Computed values

formula; symmetry; theory; bulk modulus [GPa]
cubic VCo; Pm-3m, #221; r²SCAN; 211